Ag1 Ge1 La2 Se5 (Cmc2$_1$); r2SCAN+rVV10; g(E$_F$): 0.050 per eV per atom
Bi5 O12 Os2 (C2/m); r2SCAN; magnetization M: 0.00 μB/atom
SrAl2(PO4)2F2 (P212121); r2SCAN; electron density-of-states effective mass: 0.64 m₀; conduction-band effective DOS at 300 K: 1.3e+19 per cm³; spacing of the two lowest CBs: 0.40 eV; hole effective mass m$_h$*: 9.5 m₀; m*$_{DOS}$,h: 9.3 m₀; effective density of states at the valence band edge at 300 K: 7.1e+20 per cm³
Cd1 O2 Zn1 (Pna2$_1$); r2SCAN; stiffness matrix element C$_{11}$: 163 GPa; stiffness matrix element C$_{12}$: 118 GPa; stiffness matrix element C$_{13}$: 101 GPa; stiffness matrix element C$_{22}$: 169 GPa; stiffness matrix element C$_{23}$: 109 GPa; stiffness matrix element C$_{33}$: 160 GPa
Ge2 Mg1 Na4 S6 (C2); r2SCAN; conduction-band effective mass: 1.00 m₀
Na2 Te4 Ti1 U1 (P2/m); HSE06; calculated bandgap: 0.66 eV
B1 Pt1 V1 (Cmcm); r2SCAN; shear modulus: 96.2 GPa; elastic modulus: 257 GPa; Poisson coefficient: 0.34; calculated density: 12.7 g cm⁻³; bulk modulus B: 259 GPa; universal anisotropy index A^U: 3.3
Cl1 H3 Rb4 (Cmmm); r2SCAN+rVV10; formation energy: -0.76 eV atom⁻¹